Simulation summary

With OFR2, we obtain for a neutral Zr vacancy (site 1 of 4) in Hf3Zr4CN6 (space group P1) (28-atom cell) a density of states within about 0.4 eV of the Fermi level of 0.258 states/eV per atom.
Calculations on the neutral nitrogen interstitial (N_i) in MnPt5P (space group P4/mmm, no. 123) (28-atom host supercell, chemical potentials taken from the elemental phases) with r2SCAN yield a formation energy of 2.81 eV.
Calculations on HfZr2NbTe8 (space group P-1) with r²SCAN+D3(BJ) yield a lattice constant a of 3.892 Å, a lattice constant b of 6.745 Å and a lattice constant c of 14.06 Å.
Calculations on a neutral tin antisite on the rhodium site (SnRh) (site 1 of 3) in Sr2Rh4Ga3Sn (space group P-4m2, no. 115) (30-atom host supercell, chemical potentials taken from the elemental phases) with SCAN (remark: doubtful: it includes the strain energy of another functional's geometry) yield a formation energy of 1.34 eV.
Calculations on stannic sulfide (SnS2) (space group R-3m, no. 166) with HSE06+D3 yield a calculated band gap of 2.43 eV. In experiments on SnS2 (phase not stated), the band gap is 2.18 eV (bulk).
With OFR2, we obtain for a bromine-on-chlorine substitution (BrCl) in Fr2TaCl6 (space group Fm-3m, no. 225) (sublattice concentration 1/24) a density of states within about 0.4 eV of the Fermi level of 0.844 states/eV per atom.
With LDA, we obtain for a cadmium-on-zinc substitution (CdZn) in Sc4AgZn (space group P4/mmm, no. 123) (sublattice concentration 1/4) (remark: doubtful: it includes the strain energy of another functional's geometry) a substitution energy of 0.25 eV.
With HSE06, we obtain for a neutral Hf vacancy (15-fold site) in Hf10PtSb5 (space group C2) (32-atom cell) a density of states within about 0.4 eV of the Fermi level of 0.520 states/eV per atom.
Calculations on dilanthanum trisulfide (La2S3) (space group Fddd, no. 70) with HSE06 yield a density of 3.925 g/cm³, a mean distance to the nearest neighbour of 2.857 Å, a lattice constant a of 8.546 Å, a lattice constant b of 11.81 Å, a lattice constant c of 25.09 Å and a mean distance from S to its 4 nearest neighbours of 2.900 Å. When La2S3 (phase not stated) is measured, the density is 4.911 g/cm³.
With HSE06, we obtain for the (10-11) surface of WPd4 (space group R-3m) (9.5 Å film) a calculated band gap of 0.00 eV.
With HSE06, we obtain for the InGa3AsSb3 (010) surface (space group Cm, no. 8) (5.5-Å-thick slab) (remark: doubtful: it includes the strain energy of another functional's geometry) a surface energy of 0.19 J/m2.
With HSE06, we obtain for a silicon-on-tin substitution (SiSn) (site 5 of 5) in Sn5Ge11 (space group Pm, no. 6) (sublattice concentration 1/10) a substitution energy of -0.15 eV.